1. AgLu₂Ge₂ [P4/mbm]: GGA-PBEsol lowest optical-branch frequency at the BZ center (negative for an imaginary mode) 49.28 cm^-1
2. ordered Sn₀.₃₇₅Ge₀.₆₂₅ [P3m1], at 2 GPa: GFN1-xTB (tight binding) lowest optical-branch frequency at the BZ center (negative for an imaginary mode) 10.94 cm^-1
3. CoCl2, sheet: r²SCAN lowest optical-branch frequency at the BZ center (negative for an imaginary mode) 157.8 cm^-1
4. Bi₂O₂Se [I4/mmm]: SevenNet-0 (machine-learned potential) lowest optical-branch frequency at the BZ center (negative for an imaginary mode) 22.30 cm^-1
5. Y₂MgSe₄ spinel: MACE-MPA-0 (machine-learned potential) lowest optical-branch frequency at the BZ center (negative for an imaginary mode) 49.48 cm^-1
6. LaSc2AlN4 [I-4m2]: PET-MAD-S 1.6 (machine-learned potential) lowest optical-branch frequency at the BZ center (negative for an imaginary mode) -303.7 cm^-1
7. Zn₄S₂SeTe [P3m1]: PET-OMat-S (machine-learned potential) lowest optical-branch frequency at the BZ center (negative for an imaginary mode) 37.72 cm^-1
8. HfAu₂ [I4/mmm]: PET-OMat-S (machine-learned potential) lowest optical-branch frequency at the BZ center (negative for an imaginary mode) 96.64 cm^-1